Simulation summary

According to SCAN, a freestanding sheet of Bi2OS2 has an electron affinity of 3.38 eV.

According to DFT (PBEsol), LaPtGa (P-62m) has a mean atomic volume of 21.0 Å3/atom.

According to r2SCAN+D3(BJ), the (100) surface of Al3P2As (Pmn21) (5.9 Å thick film) has an electron affinity of 5.09 eV.

According to HSE06 hybrid DFT, the (010) surface of AlNbO4 (Pbcn) (5.6 Å film) has a calculated Eg (direct) of 5.574 eV.